First-principles data

When chd(ads) → cyclo[CH2CHCHCHCHCH](ads) + H(ads) on CO-precovered Rh(111) (7.9 CO per nm²) (1.01 nm² cell, chd: 1,3-cyclohexadiene) is calculated with harmonic transition-state theory on r²SCAN+rVV10//rev-vdW-DF2 (remark: the same calculation in rev-vdW-DF2 missed its lab check on clean surfaces' barriers; the slab's lower magnetic state isn't used), the log10 k_fwd (s⁻¹) at 200 °C is 10.6, the log10 k_fwd (s⁻¹) at 300 °C is 10.9, the log10 k_fwd (s⁻¹) at 400 °C is 11.2 and the log₁₀(k_−1/s⁻¹), reverse step, per site with θ = 1 for each reacting adsorbate, T = 300 °C is 7.0.
We ran harmonic transition-state theory on rev-vdW-DF2 on NH(a) → H(a) + N(a) on the Ru(10-15) surface with a preadsorbed NH layer of areal density 8.9 nm⁻² (periodic surface cell of 1.35 square nanometres) (remark: this method missed its lab check on clean surfaces' barriers; the layer rearranges into a higher form than its reference, and a lower one may exist) and found that its log10 k_fwd (s⁻¹) at 200 °C is 5.2, its log10 k_fwd (s⁻¹) at 300 °C is 6.6, its log10 k_fwd (s⁻¹) at 400 °C is 7.6 and its log₁₀(k_−1/s⁻¹), reverse step, per site with θ = 1 for each reacting adsorbate, T = 300 °C is 5.6.
We ran harmonic transition-state theory on rev-vdW-DF2 on the reaction Ir(EtCp)(cod)* → Ir(EtCp)* + cod* on Ir(211) precovered with 7.7 NH per nm² (1.82 nm² cell, cod: 1,5-cyclooctadiene) (remark: this method missed its lab check on clean surfaces' barriers; an adsorbed state may be short-lived; the path may rise further; only an estimate, as no saddle converged; may be too fast, as any rise to the separated fragments isn't counted) and found that its log10 k_fwd (s⁻¹) at 200 °C is -11.9, its log10 k_fwd (s⁻¹) at 300 °C is -7.5 and its log10 k_fwd (s⁻¹) at 400 °C is -4.4.
We ran harmonic transition-state theory on optB88-vdW//rev-vdW-DF2 on MoO2F2(ads) → MoO2F(ads) + F(ads) on Mo(110) at a Zn precoverage of 14.3 nm⁻² (periodic surface cell of 1.12 square nanometres) (remark: the same calculation in rev-vdW-DF2 missed its lab check on clean surfaces' barriers; may be too fast, as any rise to the separated fragments isn't counted) and found that its log10 k_fwd (s⁻¹) at 200 °C is 7.9, its log10 k_fwd (s⁻¹) at 300 °C is 8.9, its log10 k_fwd (s⁻¹) at 400 °C is 9.6 and its log10 γ at 300 °C, γ = reaction probability per gas-surface collision is 0.0.